DFT results

| formula | space group | case | functional | surface energy per unit area [J/m²] |
|---|---|---|---|---|
| Ti2CoAl | No. 160 | (11-20) facet, 5.7 Å thin film | EAM (force field) | 1.4 |
| Cu2CdGeS3Se | No. 8 | (0 1 0) facet, 11.7 Å thin film | r2SCAN | 0.6 |